DFT results

PET-MAD-S 1.6 (machine-learned potential) predicts that a neutral Ge vacancy in ordered Si0.5Ge0.25Sn0.25 [Pmm2, #25] (32-atom cell, chemical potentials of the pure elements) has a formation energy of 2.3 eV. PBE+D3 gives the (11-20) ordered AlP0.75As0.25 surface [R3m, #160] (thickness t = 3.9 Å) an electron affinity of 3.9 eV. DFT (PBE) predicts that the (111) antifluorite K2S surface (thickness t = 8.6 Å) has a computed band gap of 2.0 eV. DFT (PBEsol) predicts that a Zr substitutional on Hf in rocksalt HfC [Fm-3m, #225] (site fraction 1/16) (remark: doubtful: it includes the strain energy of another functional's geometry) has a substitution energy of 0.2 eV. DFT (PBEsol) gives BaSrHfTiO6 [Pmmm] a volume of 13 Å³ per atom. HSE06@PBE gives SnGeSTe [R3m] a computed band gap of 0.3 eV. HSE06@PBE predicts that a sheet of InGaSe2 [P63mc] (1 layer) (remark: doubtful) has an ionization potential of 6.3 eV. SevenNet-l3i5 (machine-learned potential) gives the (100) face of tin cadmium fluoride SnCd2F6 [I4/mmm, #139] (thickness t = 5.9 Å) a surface energy of 0.4 J/m².